DFT results

surface reaction AlH3Br* + TiBr3* → TiHBr3* + AlH2Br* on the Al-terminated γ-TiAl(110) surface by harmonic transition-state theory on r2SCAN+rVV10//rev-vdW-DF2 (remark: the same calculation in rev-vdW-DF2 missed its lab check on barriers; a bond is so stretched that an adsorbate may be little more than its pieces; the slab's lower magnetic state isn't used; further bonds break past the saddle) → log10 of the reverse rate constant in s⁻¹ at 300 °C, per site at unit coverages 10.3
HCHO adsorbed on Al/Rh-terminated RhAl(110) by optB88-vdW//rev-vdW-DF2 (remark: the same calculation in rev-vdW-DF2 missed its lab check) → adsorption energy (negative values indicate binding) -1.24 eV, ΔE_form with CH4, H2O and H2 gases as the energy reference 1.02 eV
gaseous Sc(OH)3 by PBE0-D3(BJ) → r(Sc-O) between the central atom and the ligand 1.874 Å, intrinsic atomic orbital partial charge on the central scandium 1.49 e, Q_Bader of the central Sc 2.14 e
Nb- and N-doped o-HfO2 (Pca2₁), Nb on 12.5% of cation sites and N on 6.25% of anion sites, stress-free, one Hf28Nb4O60N4 SQS, homogeneous ferroelectric reversal, oxygen shifting across the cation planes via the Pbcm phase by HSE06 on r2SCAN+rVV10 geometries → calculated energy band gap (at the transition state) 3.97 eV
Ta(NH)Cl4_ad + H_ad → Ta(NH)Cl3_ad + HCl_ad on TaN(10-11) (ε phase, N-terminated) by r2SCAN+rVV10//rev-vdW-DF2 (remark: the same calculation in rev-vdW-DF2 missed its lab check; a bond is so stretched that an adsorbate may be little more than its pieces; the barrier may be far too high, as the path may not begin at the reactant's lowest pose; only an estimate, as no saddle converged; a reactant or product has no intact minimum) → energy barrier measured from the isolated adsorbed reactants 2.56 eV
a-Si3N4 (NH2 areal density = 4.3 nm⁻², NH areal density = 4.3 nm⁻²), etch step (*N)SiF3 + HF(g) + H2O(g) → *NH + H2O(g) + SiF4(g) (HF breaking the last Si-N back bond, with H2O as the proton's relay; once the site has reacted with 2 HF; the site also has a dative bond to *NH2), Si site, nearest neighbors before the step: F 1.61 Å, F 1.61 Å, F 1.63 Å, N 1.72 Å, N 2.15 Å, bond broken: 1.72 Å, cell area: 1.16 nm² by rev-vdW-DF2//r2SCAN+rVV10 (remark: r2SCAN+rVV10 missed its lab check on barriers; a higher saddle may lie on the way; its edge-sharing tetrahedra may be unusually reactive; one patch of a glass that a learned potential made; one site of one small amorphous model; the surface is metastable, as it has a lower form) → barrier height ΔE‡ above the adsorbed pre-reaction complex 1.34 eV, barrier height relative to the separated reactants 0.24 eV, reverse barrier from the adsorbed products 1.99 eV, max(E_later − E_earlier) over all pairs of states on the reaction pathway, desorption included 1.34 eV
[VO(H2O)5]2+ in water, octahedral, S = 1/2 by B3LYP-D4/C-PCM with no outer waters → r(V-oxo) 1.573 Å, length of the shortest V–OH₂ bond 2.045 Å, maximum V–O(water) bond length 2.234 Å
amorphous InGaO_x (In/Ga = 1/5), Ga atom (bonded to 4 O; 3.66 Å from the defect) at interstitial H (charge -1; as H on metal; nearest metals Ga at 1.5 Å, Ga at 2.5 Å, In at 2.5 Å, Ga at 3.0 Å and Ga at 3.2 Å) by HSE06 on r2SCAN geometries (remark: such values missed their lab check; a learned potential made the glass; usually not the lowest form at this charge; includes a lasting rearrangement of the glass) → C_Q (e²qQ/h) of ⁷¹Ga -20.1 MHz
wurtzite AlN (space group P63mc), Pd on Al's site, in its lowest form at each charge by DD-r2SCAN (remark: not checked against measurements) → lowest eigenvalue of the elastic dipole tensor in charge state 0 (positive for lattice expansion) 9.4 eV, middle principal value of the elastic dipole tensor Pij at q = 0 (positive = expands the crystal) 9.4 eV, largest principal value of the elastic dipole tensor in charge state 0 (positive for lattice expansion) 10.1 eV
aqueous [Sc(HO2)3(H2O)3], distorted dodecahedral, singlet, ligand bound by 3 O and 2 OH, protonated at O and coordinated O ×2; ligand, in any protonation state: peroxide by B3LYP-D4/C-PCM with no outer waters → highest vibrational wavenumber in the harmonic approximation 3834 cm-1
InGaZnO4 with an amorphous structure, In atom (bonded to 6 O; 3.80 Å from the defect) at an O vacancy holding two H (charge 0; as two H on metals; the missing O was bonded to 2 Ga and 1 Zn; nearest metals Ga at 1.7 Å, Ga at 1.9 Å, Zn at 2.0 Å, Zn at 3.8 Å and In at 3.9 Å) by HSE06 on r2SCAN geometries (remark: such values missed their lab check, which had only other elements; a learned potential made the glass; the sign means little, as η is near 1) → ¹¹⁵In quadrupole coupling C_Q (eQV_zz/h) -255 MHz
gaseous Zr(vinyl)Cl3, name: trichloro(vinyl)zirconium by binary-encounter-Bethe (BEB) theory on Hartree-Fock orbitals with an ωB97M-V threshold (remark: not checked against measurements; Hartree-Fock's electronic state may differ from DFT's) → total electron impact ionisation cross-section at 12 eV 0.200 Å², total electron impact ionisation cross-section at 15 eV 1.96 Å², total electron impact ionisation cross-section at 20 eV 6.18 Å², total electron impact ionisation cross-section at 30 eV 11.7 Å², total electron impact ionisation cross-section at 50 eV 16.2 Å², total electron impact ionisation cross-section at 70 eV 17.1 Å²
F⁻-mediated splitting of Ge(OH)3-SiH3 (SiGe model cluster) at its Ge–Si bond under aqueous conditions, extra explicit waters: 3, etchant: 1 M, mechanism: associative by ωB97M-V/SMD//B3LYP-D4 (remark: this method missed its lab check; ωB97M-V's barriers for Ge and SiGe are far above those from measured etch rates) → gas-phase electronic term ΔE‡_gas of the Gibbs energy of activation at 25 °C -41.1 kJ/mol, implicit solvation contribution to the free energy barrier at 25 °C 112.8 kJ/mol, zero-point vibrational energy (ZPVE) contribution to the Gibbs energy of activation at 25 °C 9.1 kJ/mol, ΔH‡_thermal (25 °C, excl. ZPE) -4.7 kJ/mol, -TΔS term in the Gibbs free energy barrier at 25 °C 64.8 kJ/mol
one Na atom on free-standing pristine monolayer 1T-SnS2 by rev-vdW-DF2 on r2SCAN+rVV10 geometries (remark: not checked against measurements) → barrier to cross the sheet from its landing position 3.55 eV
elementary step MoF6* + H* ⟶ MoF5* + HF* on H-precovered Mo(321) at 10.8 H per nm², slab area 1.11 × 10⁻¹⁴ cm² per cell by rev-vdW-DF2 (remark: this method missed its lab check on clean surfaces' barriers; the barrier may be too low, as DFT didn't follow the whole path; only an estimate, as no saddle converged; the clean surface's value is doubtful) → ΔΔE_TS (covered − clean, each vs. gas phase) 2.11 eV
the reaction SiH3SiH* → SiH3* + SiH* on Si-terminated MnP-type RhSi(011) (axes b < a < c) by optB88-vdW//rev-vdW-DF2 (remark: the same calculation in rev-vdW-DF2 missed its lab check) → forward barrier Ea,fwd, referenced to the adsorbed reactant 0.57 eV